Calculated properties

Q: What does r2SCAN give for a (100) slab of Hg4Ti6Ta4O25 (mercury titanium tantalum oxide) [P-1]?
A: The γ_surf is 0.5 J/m^2.